Calculated properties

a short-circuited capacitor of tetragonal P4mm KNbO3(001) with Ir-terminated IrAl(001) electrodes (16 cation planes thick, NbO2 bottom and KO top terminations, IrAl electrodes in the CsCl structure coherently strained to the film, atomically sharp monodomain model, upward polarization (toward the top interface), layer index counted from the interface P points away from) was studied in r²SCAN+rVV10 (remark: not checked against measurements; the electrode is strained by up to 6.1%), where its out-of-plane polar cation–anion displacement in cation layer 7 equals 0.14 Å, its out-of-plane polar cation–anion displacement in cation layer 8 equals 0.09 Å, its out-of-plane polar cation–anion displacement in cation layer 9 equals 0.14 Å, its out-of-plane polar cation–anion displacement in cation layer 10 equals 0.09 Å, its out-of-plane polar cation–anion displacement in cation layer 11 equals 0.14 Å and its out-of-plane polar cation–anion displacement in cation layer 12 equals 0.08 Å. An O atom (bonded to 2 Ga and 1 Zn; 3.45 Å from the defect) at interstitial H (charge +1; as a hydroxyl; nearest metals Zn at 2.5 Å, Ga at 2.5 Å, Zn at 2.6 Å, Zn at 2.9 Å and Zn at 3.1 Å) in a-Ga-Zn-O (cation ratio Ga:Zn = 1:2) was studied in r2SCAN (remark: not checked against measurements; a learned potential made the glass; without the cell's charged background, about 0.2 eV higher per unit of positive charge; with the core hole its sign may differ), where its initial-state O 1s core-level binding energy shift relative to the O average in the defect-free film equals 0.37 eV and its initial-state O 1s core-level binding energy shift relative to the same atom in the defect-free structure equals 0.18 eV. An O atom (bonded to 1 In, 1 Ga and 1 Zn; 3.64 Å from the defect) at an O vacancy holding one H (charge -1; as H on metal; the missing O was bonded to 1 In, 2 Ga and 1 Zn; nearest metals Ga at 1.8 Å, Ga at 2.2 Å, In at 2.5 Å, Ga at 3.0 Å and Zn at 3.2 Å) in amorphous InGaZnO_x (In/Ga/Zn molar ratio 3/2/1) was studied in r2SCAN (remark: such values missed their lab check; a learned potential made the glass; it may ionize in a larger cell; metals trap two of the electrons, and in HSE06 such forms are almost never as stable as charge +1; includes a lasting rearrangement of the glass), where its ¹⁷O C_Q equals 4.42 MHz and its η (EFG) equals 0.69. substitutional Sb on the Si site 4.6 Å below the Si/Ti-terminated C54-TiSi2(131) surface (unit cell with a < b < c) was studied in RPBE on rescaled rev-vdW-DF2 geometries (remark: the same calculation in rev-vdW-DF2 missed its lab check on pure metals), where its ΔE for host + SbH3(g) → host with Sb in place of one Si + 3/2 H2(g) + Si(s) equals 0.12 eV.